## SiSn (F-43m), (110) surface, 6.4 Å film, hydrogen-capped
LAK results
VBM depth below vacuum: 4.9 eV

## (10-11)-oriented BaGe3 surface (P6_3/mmc, #194), thickness t = 3.8 Å
PBEsol results
surface formation energy: 0.6 J m⁻²

## SnGe6Si (P3m1, #156), neutral Ge antisite on the Sn site, 32 atoms per supercell
optB86b-vdW results
density of states N(E) averaged over approximately EF ± 0.4 eV: 0.073 states/eV per atom

## Ge4S5Se3 (Cm)
PBEsol results
E_form: -0.2 eV/atom

## Hf3Ti2MoN6 (P-62m, #189)
PBEsol results
remark: doubtful: it includes the strain energy of another functional's geometry
E_form: -1.6 eV/atom

## Ag3PtAu2 (C2)
optB88-vdW results
density of states N(E) averaged over approximately EF ± 0.4 eV: 0.312 states/eV per atom

## (10-10)-oriented 6H-zinc sulfide surface (P6_3mc, #186), thickness t = 7.7 Å
PBEsol results
VBM depth below vacuum: 5.1 eV
experimental value: ZnS (phase not stated): ionisation energy = 7.5 eV

## WMoTe2Se2 (Pm)
PET-OMAD-S+D3(BJ) (machine-learned potential) results
Voigt–Reuss–Hill shear modulus: 46.40 GPa
VRH Young's modulus: 113.8 GPa
Γ-point frequency of the computational cell's topmost phonon branch: 323.2 cm⁻¹
polycrystalline Poisson's ratio ν (Hill average): 0.226